DFT results

InGaS3 (R-3) was studied in DFT (PBE), where its cell volume per atom equals 21 Å³ per atom.

Within PBE+D3(BJ), AlLiS2 (R3m) is found to have a compression modulus of 48 GPa.